- reduced-density amorphous InGaZnO4 (ρ = 5.24 g cm⁻³), 13 O atoms (those within 4 Å of the defect) at an O vacancy (charge 0; the missing O was bonded to 2 In and 1 Ga; nearest metals In at 1.7 Å, In at 1.8 Å, Ga at 2.2 Å, Ga at 2.9 Å and In at 3.4 Å): r2SCAN (remark: not checked against measurements; a learned potential made the glass) mean initial-state O 1s binding-energy shift (relative to the same atoms without the defect) -0.27 eV
- otherwise clean Si(001)-(2×1) surface, band of the antisymmetric Si-H stretch of SiH2 bonded to Ge and Si (one mode per cell) at the reacting site before the step SiH2* → SiH* + H* (bridging neighbouring atoms of two dimers in one row (Si and Ge)), cell area 2.4 nm²: PBEsol mean length of the stretching bonds 1.506 Å
- quartz (silica) [#154], Cd at the Si position: r²SCAN with HSE06 band edges + a polaron self-interaction correction (remark: an unsure finite-size correction; such peaks were too low in GaN) emission peak if radiative (electron capture at charge -1) 1.97 eV
- bare tetragonal SrTiO3(001), SrO-ended, etch step CF3I(g) → CF3 (on 1 O and 2 Sr) + I (on 2 Sr) (CF3I breaking its C-I bond), 1.21 nm² cell: rev-vdW-DF2//r²SCAN+rVV10 (remark: not checked against measurements) activation barrier (from the adsorbed state) 1.65 eV, transition-state energy (relative to the separated reactants) 0.77 eV, reverse barrier 4.09 eV